tetragonal ordered Hf0.5Ti0.5SiO4 (I-4m2)
functional: PBE
lowest optical-branch frequency at the BZ center (negative for an imaginary mode): 141.0 cm^-1
average ε∞: 4.878

tetragonal RbLaRu2O6 (P4/mmm)
functional: SevenNet-l3i5 (machine-learned potential)
lowest optical-branch frequency at the BZ center (negative for an imaginary mode): -33.56 cm^-1

IrSn2 (Fm-3m), at 1 GPa
functional: PBE
lowest optical-branch frequency at the BZ center (negative for an imaginary mode): 143.9 cm^-1

L12 PdCu3 (Pm-3m), +2% biaxial strain in the (111) plane, other dimensions held
functional: r²SCAN
lowest optical-branch frequency at the BZ center (negative for an imaginary mode): 129.9 cm^-1

TiVC (P3m1)
functional: PET-OMat-S (machine-learned potential)
lowest optical-branch frequency at the BZ center (negative for an imaginary mode): 233.7 cm^-1

cubic LiMg2Pt (Fm-3m), -1% biaxial strain in the (001) plane
functional: PBE
lowest optical-branch frequency at the BZ center (negative for an imaginary mode): 160.6 cm^-1

tetragonal LaLuAl2O6 (P4/mmm)
functional: SevenNet-l3i5+D3(BJ) (machine-learned potential)
lowest optical-branch frequency at the BZ center (negative for an imaginary mode): -109.8 cm^-1

tetragonal AlCu (P4/mmm), -2.25% uniaxial strain along [110], other dimensions held
functional: PET-OMat-S (machine-learned potential)
lowest optical-branch frequency at the BZ center (negative for an imaginary mode): 214.3 cm^-1

rhombohedral ordered NaTa0.5Nb0.5O3 (R3)
functional: PBEsol
lowest optical-branch frequency at the BZ center (negative for an imaginary mode): 66.36 cm^-1

monoclinic YScAlN3 (P21)
functional: SevenNet-l3i5 (machine-learned potential)
lowest optical-branch frequency at the BZ center (negative for an imaginary mode): 148.1 cm^-1

SnTiO4 (F-43m)
functional: PBEsol
lowest optical-branch frequency at the BZ center (negative for an imaginary mode): -53.81 cm^-1
average ε∞: 2.587
isotropically averaged refractive index n(λ → ∞): 1.608
signed birefringence (nε − nω): 0.000

hexagonal ScBN2 (P-6m2)
functional: rev-vdW-DF2
lowest optical-branch frequency at the BZ center (negative for an imaginary mode): -446.2 cm^-1